DFT results

Calculations on a neutral Nb vacancy in TaNbS2Se2 (P-6m2) (24-atom cell) with PBE+D3(BJ) yield a mean outward relaxation of the nearest neighbours around the defect of 0.080 Å and a largest atomic shift in the host crystal of 0.091 Å. With DFT (LDA), we obtain for neutral V<sub>Fe</sub> in FeCoNi (Imm2, orthorhombic) (27-atom cell) a mean outward relaxation of the nearest neighbours around the defect of -0.019 Å and a largest atomic shift in the host crystal of 0.104 Å. Calculations on neutral Ti<sub>Si</sub> (next to 4 Si, 2 Ti and 2 Zr) in ZrTi<sub>3</sub>Si<sub>8</sub> (Amm2, orthorhombic) (36-atom cell) with DFT-r2SCAN yield a mean outward relaxation of the nearest neighbours around the defect of 0.050 Å and a largest atomic shift in the host crystal of 0.132 Å. With DFT-r2SCAN, we obtain for a neutral Hf vacancy in rock-salt HfN (Fm-3m) (54-atom cell) a mean outward relaxation of the nearest neighbours around the defect of 0.083 Å and a largest atomic shift in the host crystal of 0.083 Å. Calculations on neutral V<sub>Sc</sub> (site 1 of 3) in Sc<sub>3</sub>Ga<sub>2</sub>AlN<sub>6</sub> (Cm, monoclinic) (36-atom cell) with DFT-r2SCAN yield a mean outward relaxation of the nearest neighbours around the defect of 0.155 Å and a largest atomic shift in the host crystal of 0.250 Å. Calculations on neutral V<sub>Ga</sub> in GaAl<sub>3</sub>O<sub>6</sub> (R3, rhombohedral) (40-atom cell) with DFT-PBE yield a mean outward relaxation of the nearest neighbours around the defect of 0.133 Å and a largest atomic shift in the host crystal of 0.237 Å. With rev-vdW-DF2, we obtain for neutral V<sub>W</sub> in tungstenite (tungsten disulphide) (P6<sub>3</sub>/mmc, hexagonal) (24-atom cell) a mean outward relaxation of the nearest neighbours around the defect of 0.007 Å and a largest atomic shift in the host crystal of 0.081 Å. With DFT-PBE, we obtain for neutral V<sub>Mg</sub> (site 2 of 2) in Mg<sub>2</sub>SnSiN<sub>4</sub> (I-4, tetragonal) (32-atom cell) a mean outward relaxation of the nearest neighbours around the defect of 0.202 Å and a largest atomic shift in the host crystal of 0.204 Å. Calculations on neutral Si<sub>Ge</sub> (site 2 of 4) in Ge<sub>4</sub>Si (C2/m, monoclinic) (30-atom cell) with DFT (LDA) yield a mean outward relaxation of the nearest neighbours around the defect of -0.038 Å and a largest atomic shift in the host crystal of 0.039 Å. With DFT-PBE, we obtain for neutral Sb<sub>As</sub> (next to 3 Ga and 1 In) in InGa<sub>3</sub>As<sub>2</sub>Sb<sub>2</sub> (P3m1, trigonal) (under +1.6% of biaxial strain in the (0001) plane, 32-atom cell) a mean outward relaxation of the nearest neighbours around the defect of 0.118 Å and a largest atomic shift in the host crystal of 0.167 Å. With DFT-PBE, we obtain for neutral V<sub>Zn</sub> in Mg<sub>2</sub>ZnO<sub>3</sub> (Immm, orthorhombic) (30-atom cell) a mean outward relaxation of the nearest neighbours around the defect of 0.118 Å and a largest atomic shift in the host crystal of 0.155 Å. Calculations on a neutral O vacancy (site 1 of 2) in SnO2 (Cmmm) (under -2.4% of biaxial strain in the (110) plane, 24-atom cell) with DFT-PBE yield a mean outward relaxation of the nearest neighbours around the defect of -0.108 Å and a largest atomic shift in the host crystal of 0.129 Å. With DFT-PBEsol, we obtain for neutral V<sub>O</sub> in Hf<sub>2</sub>CO (R-3m, rhombohedral) (28-atom cell) a mean outward relaxation of the nearest neighbours around the defect of -0.013 Å and a largest atomic shift in the host crystal of 0.056 Å. Calculations on neutral V<sub>Ge</sub> (site 7 of 11) in Ge<sub>11</sub>Si (P1, triclinic) (24-atom cell) with DFT-PBE yield a mean outward relaxation of the nearest neighbours around the defect of -0.165 Å and a largest atomic shift in the host crystal of 0.345 Å. Calculations on neutral S<sub>Se</sub> in LiCrSSe (R3m, rhombohedral) (28-atom cell) with DFT-PBE yield a mean outward relaxation of the nearest neighbours around the defect of -0.068 Å and a largest atomic shift in the host crystal of 0.091 Å. With DFT-PBEsol, we obtain for neutral V<sub>P</sub> in GaP (gallium(III) phosphide) (32-atom cell) a mean outward relaxation of the nearest neighbours around the defect of -0.194 Å and a largest atomic shift in the host crystal of 0.194 Å. Calculations on a neutral N vacancy (site 1 of 2) in Ti5CN4 (R-3m) (40-atom cell) with DFT-PBE yield a mean outward relaxation of the nearest neighbours around the defect of 0.062 Å and a largest atomic shift in the host crystal of 0.068 Å. Calculations on neutral V<sub>P</sub> (next to 2 Al and 2 In) in InAl<sub>2</sub>P<sub>3</sub> (Imm2, orthorhombic) (30-atom cell) with DFT-PBEsol yield a mean outward relaxation of the nearest neighbours around the defect of -0.212 Å and a largest atomic shift in the host crystal of 0.482 Å. With DFT-r2SCAN, we obtain for a neutral N vacancy in CaN2 (I4/mmm) (24-atom cell) a mean outward relaxation of the nearest neighbours around the defect of -0.392 Å and a largest atomic shift in the host crystal of 0.392 Å. Calculations on neutral V<sub>Y</sub> in YMnCo (Imma, orthorhombic) (36-atom cell) with DFT-PBEsol yield a mean outward relaxation of the nearest neighbours around the defect of -0.040 Å and a largest atomic shift in the host crystal of 0.706 Å. With DFT-r2SCAN, we obtain for neutral Mg<sub>Zn</sub> (site 1 of 6) in MgZn<sub>3</sub>O<sub>4</sub> (P3m1, trigonal) (48-atom cell) a mean outward relaxation of the nearest neighbours around the defect of -0.015 Å and a largest atomic shift in the host crystal of 0.019 Å. With DFT-PBE, we obtain for a neutral Si vacancy in HgZnSiSe4 (I-4) (35-atom cell) a mean outward relaxation of the nearest neighbours around the defect of -0.517 Å and a largest atomic shift in the host crystal of 0.890 Å. With DFT-r2SCAN, we obtain for neutral V<sub>P</sub> (site 4 of 4) in Cu<sub>4</sub>SnP<sub>10</sub> (R3m, rhombohedral) (30-atom cell) a mean outward relaxation of the nearest neighbours around the defect of -0.030 Å and a largest atomic shift in the host crystal of 0.426 Å. Calculations on neutral P<sub>Al</sub> (site 3 of 4) in In<sub>2</sub>Al<sub>4</sub>P<sub>3</sub>As<sub>3</sub> (Cm, monoclinic) (36-atom cell) with DFT-r2SCAN yield a mean outward relaxation of the nearest neighbours around the defect of 0.071 Å and a largest atomic shift in the host crystal of 0.137 Å.